Calculated properties

TaW4 in R-3m, -1% biaxial strain in the (11-20) plane; HISS; volume 15.9 Å³ per atom
Cd4BeSeTe4 in I-4m2; DFT (LDA); volume 29.5 Å³ per atom
Ag2NaInBr4 in P2/m, lattice parameters set to K2NaInBr4 values; DFT-HSE06; computed bandgap 2.94 eV
In3AlPAs3 in P3m1; DFT (LDA); volume 25.6 Å³ per atom
Mg4IrCu in I422; MS-B86bl; computed bandgap 0.00 eV
ZrNb3C2N2 in P4/mmm; r2SCAN+SOC; formation energy -1.03 eV per atom
NbVPt3Zn in I4/mmm; DFT-r2SCAN; DOS near EF (about ±0.4 eV) 0.555 states/eV per atom; ω_max(Γ) of the simulation cell 265.2 1/cm; mixing energy relative to V2Pt3Zn and Nb2Pt3Zn in the P4/mmm structure 5.806 meV per atom
ditungsten nitride in Pmmn; DFT-PBEsol; electron-phonon coupling strength λ 0.443; mean free path of electrons at 300 K 5.795 nm
Ga3AlPBi3 in Pmm2; DFT-r2SCAN; formation energy -0.09 eV per atom
TiPt2S2Se4 in P3m1, -1.5% (0001) biaxial strain, out-of-plane dimension fixed; GFN1-xTB (tight binding) (remark: doubtful: it relaxed to a cell whose proportions differ from the given one's by over 8%); DOS near EF (about ±0.2 eV) 1.157 states/eV per atom; ΔE vs. the undeformed cell 4.490 meV per atom; average in-plane stress (tensile positive) -2.559 GPa
carbon ditelluride in Pa-3, pressure: 1.5 GPa; r2SCAN+D3(BJ); softest optical mode frequency at q = 0 (negative if unstable) 22.65 1/cm
InPS3Se in P1, +3% uniaxial strain along [001], other dimensions held; evGW@r2SCAN; computed bandgap 3.87 eV
TaNiGa in F-43m, -2% (001) biaxial strain; MS-PBEl; ΔE vs. the undeformed cell 14.07 meV per atom; average in-plane stress (tensile positive) -7.183 GPa
TiNb5Sb2 in P-4m2; DFT-HSE06; softest optical mode frequency at q = 0 (negative if unstable) 101.9 1/cm
ordered Ag2Si0.5Ge0.5Te3 in Cm; DFT-PBEsol; formation energy -0.02 eV per atom
ordered Hf0.5Zr0.5Si in Amm2; DFT-HSE06 (remark: doubtful: it includes the strain energy of another functional's geometry); formation energy -0.95 eV per atom
ordered AuBr0.5I0.5 in P-421m, uniaxial strain ε = +0.5% along [110]; HSE06+D3(BJ) (remark: doubtful: it relaxed to a cell whose proportions differ from the given one's by over 8%); volume 29.0 Å³ per atom
Ru3Ir in P-6m2; DFT-HSE06; DOS near EF (about ±0.2 eV) 0.629 states/eV per atom; average Fermi velocity 7.260 10⁵ m/s
Sr2SSe in P4/mmm, -2.25% biaxial strain in the (110) plane; DFT-r2SCAN; cell parameter a 4.327 Å; c-axis lattice parameter 6.028 Å; density 4.215 g/cm^3; average distance from each atom to its closest neighbor 3.014 Å; smallest first-neighbour distance of sulfur 3.014 Å; d_max from S to its first coordination shell 3.105 Å
V5Ni in P2/m, +1.5% (001) biaxial strain; DFT (LDA); computed bandgap 0.00 eV
LaNbS4 in I41/a; r2SCAN+D3(BJ); reciprocal of the direction-averaged inverse hole effective mass 1.134 m₀
ordered Si1.75Ge1.25P4 in P1; DFT-r2SCAN; reciprocal of the direction-averaged inverse hole effective mass 1.698 m₀; ω_max(Γ) of the simulation cell 520.8 1/cm; mixing energy relative to Si3P4 and Ge3P4 in the P31c structure 2.374 meV per atom
Sn3GeSe4 in Cm; DFT-PBEsol (remark: without LO-TO splitting); ω_max(Γ) 225 1/cm
phi-AgIn2, -1% (001) biaxial strain; PET-MAD-S 1.6 (machine-learned potential); ΔE vs. the undeformed cell 1.026 meV per atom; average in-plane stress (tensile positive) -0.723 GPa